| formula | system | functional | result |
|---|---|---|---|
| first transition state in the aqueous oxidation of the Ge-Si bond of Ge(OSiH3)2(SiH3)-SiH3 (a cluster model of SiGe under its native oxide) by H2O2 | 3 further explicit waters, etchant at 1 mol/L, multistep oxidation; at this point: Si-O forms and 2 H transfers | B3LYP-D4/C-PCM | Ge–Si distance to the leaving group 2.414 Å; magnitude of the imaginary wavenumber 530 cm-1 |
| transition state in the aqueous oxidation of the Ge-Si bond of GeH2(SiH3)-SiH3 (a cluster model of SiGe) by H2O2 with HCl | 3 further explicit waters, etchant at 1 mol/L, its parts already together, one-step oxidation; at this point: Ge-O forms, Si-O forms, Ge-Si breaks, O-O breaks and 2 H transfers | B3LYP-D4/C-PCM | Ge–Si distance to the leaving group 2.470 Å; magnitude of the imaginary wavenumber 441 cm-1; Ge···O distance for the bond being formed 2.727 Å; forming bond–leaving group bond angle 43 degrees |
| second transition state in the aqueous oxidation of the Ge-Si bond of Ge(SiH<sub>3</sub>)(OH)<sub>2</sub>-SiH<sub>3</sub> (a cluster model of SiGe) by HO<sub>2</sub>⁻ | 2 further explicit waters, etchant at 1 mol/L, multistep oxidation; at this point: Ge-Si breaks | B3LYP-D4/C-PCM | Ge–Si distance to the leaving group 2.897 Å; magnitude of the imaginary wavenumber 41 cm-1 |
| the transition state in the aqueous cleavage of the Ge-Si bond of GeH2(OH)-SiH3 (a cluster model of SiGe) by HF2⁻ with NH4⁺ | 3 further explicit waters, etchant at 1 mol/L, its parts already together, direct path with no adduct; at this point: Ge-F forms, Ge-Si breaks and H transfer | B3LYP-D4/C-PCM | Ge–Si distance to the leaving group 3.097 Å; magnitude of the imaginary wavenumber 100 cm-1; Ge···F distance for the bond being formed 1.852 Å; forming bond–leaving group bond angle 165 degrees |
| third reaction intermediate for OH⁻-induced rupture of the Ge-Si bond in a GeH<sub>2</sub>F-SiH<sub>3</sub> cluster representing SiGe, in aqueous solution | 3 further explicit waters, etchant at 1 mol/L, associative path; at this point: with the bond broken and a new group on the center | B3LYP-D4/C-PCM | Ge–Si distance to the leaving group 4.470 Å |
| first transition state for Ge–Si bond cleavage in Ge(SiH<sub>3</sub>)(OH)<sub>2</sub>-SiH<sub>3</sub> (SiGe cluster model) by HF in water | 4 further explicit waters, etchant at 1 mol/L, direct path with no adduct; at this point: Ge-F forms and Ge-Si breaks | B3LYP-D4/C-PCM | Ge–Si distance to the leaving group 3.669 Å; magnitude of the imaginary wavenumber 48 cm-1; Ge···F distance for the bond being formed 1.809 Å; forming bond–leaving group bond angle 161 degrees |
| first transition state for hydrolysis of the Ge-Si bond of the SiGe cluster model Ge(OH)F<sub>2</sub>-SiH<sub>3</sub> in aqueous solution | 3 further explicit waters, in pure water, associative path; at this point: Ge-O forms and H transfer | B3LYP-D4/C-PCM | Ge–Si distance to the leaving group 2.395 Å; magnitude of the imaginary wavenumber 58 cm-1; Ge···O distance for the bond being formed 2.090 Å; forming bond–leaving group bond angle 99 degrees |
| intermediate in the aqueous oxidation of the Ge-Si bond of Ge(GeH3)(SiH3)(OH)-SiH3 (a cluster model of SiGe) by peracetic acid | 3 further explicit waters, etchant at 1 mol/L, multistep oxidation; at this point: with the bond whole | B3LYP-D4/C-PCM | Ge–Si distance to the leaving group 2.418 Å |
| second intermediate in the aqueous oxidation of the Ge-Si bond of Ge(OSiH3)2(SiH3)-SiH3 (a cluster model of SiGe under its native oxide) by H2O2 | 3 further explicit waters, etchant at 1 mol/L, multistep oxidation; at this point: with the bond broken and nothing in its place | B3LYP-D4/C-PCM | Ge–Si distance to the leaving group 5.553 Å |